Computed values

formula & symmetry & functional & remark & energy of mixing ΔE_mix (reference states: Co4Pt5Ni4 and Co4Pd5Ni4, both in space group I4/m) [meV/atom] \\
\hline
intermetallic Co4PdPt4Ni4 & I4/m & DFT-r2SCAN & doubtful: it includes the strain energy of another functional's geometry & -17.59 \\